A defect pair of a F atom occupying a N lattice site and a F atom occupying a N lattice site in α-GaN (charge +1, spin 1/2, about C1 symmetry, nucleus: Ga with 4 N at 1.94 to 1.95 Å, 3.2 Å from the atom with the most spin) was studied in DFT-HSE06 (remark: this charge is never the stable one), where its quadrupole coupling eQVzz/h of ⁶⁹Ga equals 3.64 MHz, its field-gradient asymmetry η equals 0.57, its net spin on the atom (in its Voronoi cell) equals 0.010 electrons, its net s spin on the atom (in its PAW sphere) equals 0.003 electrons, its net p spin on the atom (in its PAW sphere) equals 0.006 electrons and its net d spin on the atom (in its PAW sphere) equals 0.001 electrons.